First-principles data

polar o-phase (Pca21) HfO2 (100) film with 6 layers of metal ions and vacuum on both sides, polar axis c, 1×2 cell, bare, doped with 2 N for O and 1 O vacancy per 51 Å² cell, dopants in the second cation layer
functional: r²SCAN+rVV10
remark: not checked against measurements
mean change on doping in the bond vectors of cation layer 1, counted from the face near the dopants: 0.61 angstrom
mean change on doping in the bond vectors of cation layer 2, counted from the face near the dopants: 0.49 angstrom
mean change on doping in the bond vectors of cation layer 3, counted from the face near the dopants: 0.16 angstrom
mean change on doping in the bond vectors of cation layer 4, counted from the face near the dopants: 0.05 angstrom
mean change on doping in the bond vectors of cation layer 5, counted from the face near the dopants: 0.03 angstrom
mean change on doping in the bond vectors of cation layer 6, counted from the face near the dopants: 0.01 angstrom

free-standing (001) slab of monoclinic (P21/c) ZrO2 with 6 cation layers, 2×1 cell, bare, 1 Ca and 1 V_O per 54 Å² cell with Ca substituted for Zr, dopants in the middle layers
functional: r²SCAN+rVV10
remark: not checked against measurements; the doped film is only metastable
mean doping-induced bond-vector change in cation layer 1 from the surface, averaged over both faces: 0.15 angstrom
mean doping-induced bond-vector change in cation layer 2 from the surface, averaged over both faces: 0.28 angstrom
mean doping-induced bond-vector change in cation layer 3 from the surface, averaged over both faces: 0.45 angstrom

polar o-phase (Pca21) Hf0.5Zr0.5O2 (001) film with 6 layers of metal ions and vacuum on both sides, polar axis c, Hf and Zr in alternate planes, 1×2 cell, with 2 × (OH⁻ added on the positive face and H⁺ added on the negative face), doped with 1 La for Hf and 1 interstitial H per 53 Å² cell, dopants in the middle layers
functional: r²SCAN+rVV10
remark: not checked against measurements; includes a lasting rearrangement of the host
mean Δ bond vector, doped vs undoped, cation layer 1 from the positive end of the polarization: 0.02 angstrom
mean Δ bond vector, doped vs undoped, cation layer 2 from the positive end of the polarization: 0.02 angstrom
mean Δ bond vector, doped vs undoped, cation layer 3 from the positive end of the polarization: 0.08 angstrom
mean Δ bond vector, doped vs undoped, cation layer 4 from the positive end of the polarization: 0.29 angstrom
mean Δ bond vector, doped vs undoped, cation layer 5 from the positive end of the polarization: 0.56 angstrom
mean Δ bond vector, doped vs undoped, cation layer 6 from the positive end of the polarization: 0.62 angstrom

a free-standing (001) film of 6 cation layers cut from polar orthorhombic (Pca21) ZrO2, polar axis c, 1×2 cell, with 2 × (OH⁻ added on the positive face and H⁺ added on the negative face), doped with 1 Si for Zr per 53 Å² cell, dopants in the outermost cation layer at the polarization's positive face
functional: r²SCAN+rVV10
remark: not checked against measurements
mean Δ bond vector, doped vs undoped, cation layer 1 from the positive end of the polarization: 0.24 angstrom
mean Δ bond vector, doped vs undoped, cation layer 2 from the positive end of the polarization: 0.12 angstrom
mean Δ bond vector, doped vs undoped, cation layer 3 from the positive end of the polarization: 0.03 angstrom
mean Δ bond vector, doped vs undoped, cation layer 4 from the positive end of the polarization: 0.01 angstrom
mean Δ bond vector, doped vs undoped, cation layer 5 from the positive end of the polarization: 0.01 angstrom
mean Δ bond vector, doped vs undoped, cation layer 6 from the positive end of the polarization: 0.00 angstrom

t-Hf0.5Zr0.5O2 (101) slab in vacuum (P42/nmc, 6 cation layers), indexed on a 3.6 × 3.6 × 5.2 Å cell, Hf and Zr in alternate planes, with 2 H2O taken up on each face, doped with 1 Si for Hf per 45 Å² cell, dopants in the middle layers
functional: r²SCAN+rVV10
remark: not checked against measurements; sensitive to the arrangement of H
mean change on doping in the bond vectors of cation layer 1, counted from the face with the higher vacuum level before doping: 0.07 angstrom
mean change on doping in the bond vectors of cation layer 2, counted from the face with the higher vacuum level before doping: 0.18 angstrom
mean change on doping in the bond vectors of cation layer 3, counted from the face with the higher vacuum level before doping: 0.29 angstrom
mean change on doping in the bond vectors of cation layer 4, counted from the face with the higher vacuum level before doping: 0.18 angstrom
mean change on doping in the bond vectors of cation layer 5, counted from the face with the higher vacuum level before doping: 0.07 angstrom
mean change on doping in the bond vectors of cation layer 6, counted from the face with the higher vacuum level before doping: 0.08 angstrom

free-standing (-111) slab of monoclinic (P21/c) ZrO2 with 6 cation layers, clean surfaces, 1 Mg substituting for Zr and 1 O vacancy per 44 Å² cell, dopants in the surface cation layer
functional: r²SCAN+rVV10
remark: not checked against measurements
mean change on doping in the bond vectors of cation layer 1, counted from the face near the dopants: 0.45 angstrom
mean change on doping in the bond vectors of cation layer 2, counted from the face near the dopants: 0.10 angstrom
mean change on doping in the bond vectors of cation layer 3, counted from the face near the dopants: 0.04 angstrom
mean change on doping in the bond vectors of cation layer 4, counted from the face near the dopants: 0.02 angstrom
mean change on doping in the bond vectors of cation layer 5, counted from the face near the dopants: 0.01 angstrom
mean change on doping in the bond vectors of cation layer 6, counted from the face near the dopants: 0.01 angstrom

polar o-phase (Pca21) ZrO2 (100) film with 6 layers of metal ions and vacuum on both sides, polar axis c, 1×2 cell, bare, 1 La for Zr and 1 interstitial H per 51 Å² cell, dopants in the outermost cation layer
functional: r²SCAN+rVV10
remark: not checked against measurements; the doped film is only metastable
mean change on doping in the bond vectors of cation layer 1, counted from the face near the dopants: 0.33 angstrom
mean change on doping in the bond vectors of cation layer 2, counted from the face near the dopants: 0.11 angstrom
mean change on doping in the bond vectors of cation layer 3, counted from the face near the dopants: 0.03 angstrom
mean change on doping in the bond vectors of cation layer 4, counted from the face near the dopants: 0.01 angstrom
mean change on doping in the bond vectors of cation layer 5, counted from the face near the dopants: 0.01 angstrom
mean change on doping in the bond vectors of cation layer 6, counted from the face near the dopants: 0.01 angstrom

free-standing (001) slab of monoclinic (P21/c) ZrO2 with 6 cation layers, 2×1 cell, bare, 2 Lu and 1 V_O per 54 Å² cell with Lu substituted for Zr, dopants in the middle layers
functional: r²SCAN+rVV10
remark: not checked against measurements; the doped film is only metastable
mean doping-induced bond-vector change in cation layer 1 from the surface, averaged over both faces: 0.16 angstrom
mean doping-induced bond-vector change in cation layer 2 from the surface, averaged over both faces: 0.29 angstrom
mean doping-induced bond-vector change in cation layer 3 from the surface, averaged over both faces: 0.45 angstrom

t-Hf0.5Zr0.5O2 (101) slab in vacuum (P42/nmc, 6 cation layers), indices on the 3.6×3.6×5.2 Å cell, Hf/Zr in alternate planes, no passivation, 2 Gd_Hf and 1 V_O per 45 Å² supercell, dopants in the top cation layer
functional: r²SCAN+rVV10
remark: not checked against measurements; the doped film is only metastable
mean change on doping in the bond vectors of cation layer 1, counted from the face near the dopants: 0.41 angstrom
mean change on doping in the bond vectors of cation layer 2, counted from the face near the dopants: 0.43 angstrom
mean change on doping in the bond vectors of cation layer 3, counted from the face near the dopants: 0.10 angstrom
mean change on doping in the bond vectors of cation layer 4, counted from the face near the dopants: 0.03 angstrom
mean change on doping in the bond vectors of cation layer 5, counted from the face near the dopants: 0.01 angstrom
mean change on doping in the bond vectors of cation layer 6, counted from the face near the dopants: 0.01 angstrom

a free-standing (001) film of 6 cation layers cut from polar orthorhombic (Pca21) ZrO2, polar axis c, 1×2 cell, with 2 × (OH⁻ added on the positive face and H⁺ added on the negative face), doped with 2 Nd for Zr and 1 O vacancy per 53 Å² cell, dopants in the middle layers
functional: r²SCAN+rVV10
remark: not checked against measurements
mean Δ bond vector, doped vs undoped, cation layer 1 from the positive end of the polarization: 0.03 angstrom
mean Δ bond vector, doped vs undoped, cation layer 2 from the positive end of the polarization: 0.05 angstrom
mean Δ bond vector, doped vs undoped, cation layer 3 from the positive end of the polarization: 0.19 angstrom
mean Δ bond vector, doped vs undoped, cation layer 4 from the positive end of the polarization: 0.42 angstrom
mean Δ bond vector, doped vs undoped, cation layer 5 from the positive end of the polarization: 0.54 angstrom
mean Δ bond vector, doped vs undoped, cation layer 6 from the positive end of the polarization: 0.50 angstrom

freestanding (0001)-oriented film of wurtzite AlN (P63mc, 7 cation layers thick), 2×2 lateral cell, 3 adsorbed OH⁻ on the positive polar face and 3 H⁺ on the negative one, 1 In on Al sites per 33 Å² in the first cation layer of the negative face
functional: r²SCAN+rVV10
remark: not checked against measurements
mean Δ bond vector, doped vs undoped, cation layer 1 from the positive end of the polarization: 0.00 angstrom
mean Δ bond vector, doped vs undoped, cation layer 2 from the positive end of the polarization: 0.00 angstrom
mean Δ bond vector, doped vs undoped, cation layer 3 from the positive end of the polarization: 0.00 angstrom
mean Δ bond vector, doped vs undoped, cation layer 4 from the positive end of the polarization: 0.01 angstrom
mean Δ bond vector, doped vs undoped, cation layer 5 from the positive end of the polarization: 0.02 angstrom
mean Δ bond vector, doped vs undoped, cation layer 6 from the positive end of the polarization: 0.06 angstrom

a free-standing (0001) film of 6 cation layers cut from hexagonal (P-3m1) La2O3, indexed on a 3.9 × 3.9 × 6.1 Å cell, 2×2 cell, bare, doped with 1 Sc for La per 53 Å² cell, dopants in the middle layers
functional: r²SCAN+rVV10
remark: not checked against measurements
mean doping-induced bond-vector change in cation layer 1 from the surface, averaged over both faces: 0.04 angstrom
mean doping-induced bond-vector change in cation layer 2 from the surface, averaged over both faces: 0.06 angstrom
mean doping-induced bond-vector change in cation layer 3 from the surface, averaged over both faces: 0.18 angstrom

polar o-phase (Pca21) Hf0.5Zr0.5O2 (111) film with 6 layers of metal ions and vacuum on both sides, polar axis c, Hf and Zr in alternate planes, with 1 × (OH⁻ added on the positive face and H⁺ added on the negative face), doped with 1 Ti for Hf per 45 Å² cell, dopants in the middle layers
functional: r²SCAN+rVV10
remark: not checked against measurements
mean Δ bond vector, doped vs undoped, cation layer 1 from the positive end of the polarization: 0.01 angstrom
mean Δ bond vector, doped vs undoped, cation layer 2 from the positive end of the polarization: 0.01 angstrom
mean Δ bond vector, doped vs undoped, cation layer 3 from the positive end of the polarization: 0.04 angstrom
mean Δ bond vector, doped vs undoped, cation layer 4 from the positive end of the polarization: 0.07 angstrom
mean Δ bond vector, doped vs undoped, cation layer 5 from the positive end of the polarization: 0.04 angstrom
mean Δ bond vector, doped vs undoped, cation layer 6 from the positive end of the polarization: 0.01 angstrom

isolated slab with 6 metal-atom layers built from bulk antipolar Pbca HfO2 in the (001) orientation, 2 La on Hf sites and 1 O vacancy per 52 Å² cell, dopants in the innermost layers, clean surfaces, indices of the 10.0 × 5.2 × 5.0 Å bulk cell
functional: r²SCAN+rVV10
remark: not checked against measurements
mean doping-induced bond-vector change in cation layer 1 from the surface, averaged over both faces: 0.05 angstrom
mean doping-induced bond-vector change in cation layer 2 from the surface, averaged over both faces: 0.16 angstrom
mean doping-induced bond-vector change in cation layer 3 from the surface, averaged over both faces: 0.31 angstrom

polar o-phase (Pca21) ZrO2 (100) film with 6 layers of metal ions and vacuum on both sides, polar c direction, nothing adsorbed, each 51 Å² 1×2 cell with 1 O vacancy and 2 Sc in place of Zr, Sc in the top cation plane
functional: r²SCAN+rVV10
remark: not checked against measurements; the doped film is only metastable
mean change on doping in the bond vectors of cation layer 1, counted from the face near the dopants: 0.53 angstrom
mean change on doping in the bond vectors of cation layer 2, counted from the face near the dopants: 0.11 angstrom
mean change on doping in the bond vectors of cation layer 3, counted from the face near the dopants: 0.04 angstrom
mean change on doping in the bond vectors of cation layer 4, counted from the face near the dopants: 0.01 angstrom
mean change on doping in the bond vectors of cation layer 5, counted from the face near the dopants: 0.01 angstrom
mean change on doping in the bond vectors of cation layer 6, counted from the face near the dopants: 0.01 angstrom